First-principles data

[Meep, on r2SCAN with the gap of HSE06] KGaSe₂ (C2/c, #15), gap: HSE06, wavelength: 193, period: 100, width: 30, height: 150: wire-grid extinction ratio (ER) at λ = 193 nm = 35.4 dB, transmission of the wire grid at 193 nm = 24 %
[DFT (PBEsol)] K₂PdO₂ (Immm, #71): rigidity modulus = 19 GPa, E-modulus = 53 GPa
[r2SCAN meta-GGA] Pb₄MgS₅ (I4/m, #87): rigidity modulus = 28 GPa, E-modulus = 71 GPa
[r2SCAN meta-GGA] (101̄3) Sr₂PtIn₂As₃ surface (P6̄m2, #187): surface energy per unit area = 0.75 J/m²
[HSE06 hybrid DFT] K₂PrSbS₄ (P1̄, #2) (remark: 4f levels left out): calculated minimum direct band gap = 2.55 eV, calculated band gap in the presence of spin-orbit coupling = 2.00 eV
[r2SCAN+rVV10] CuCl2 (Pnma): bulk modulus K = 25 GPa
[r2SCAN meta-GGA] (211) LuB₁₂ surface (Fm3̄m, #225): surface energy per unit area = 3.03 J/m²
[r2SCAN meta-GGA] Sr4In2S5 (R-3m): formation energy from the elements = -1.89 eV per atom